Computed values

Within transition-state theory on HSE06-D3(BJ)//r2SCAN+rVV10, the ligand transfer F* + B(CH3)3 → CH3* + BF(CH3)2, which hands CH3 to a top Si atom (originally bonded to 3 O and 1 F) on a-SiO₂ with 4.1 F/nm² (1.45 nm² supercell) (remark: r2SCAN+rVV10 missed its lab check on barriers; one patch of a glass that a learned potential made; the surface is metastable, as it has a lower form) is found to have a log10 of the rate per empty site in s⁻¹ for gas-phase reactant at 1 Torr crossing the barrier at 150 °C of -19.6, a log10 of the rate per empty site in s⁻¹ for gas-phase reactant at 1 Torr crossing the barrier at 250 °C of -15.9, a log10 of the rate per empty site in s⁻¹ for gas-phase reactant at 1 Torr crossing the barrier at 350 °C of -13.3, a log10 of the unimolecular rate constant in s⁻¹ at 150 °C, adsorbed state to transition state of -12.8, a log10 of the unimolecular rate constant in s⁻¹ at 250 °C, adsorbed state to transition state of -8.2 and a log10 of the unimolecular rate constant in s⁻¹ at 350 °C, adsorbed state to transition state of -5.1.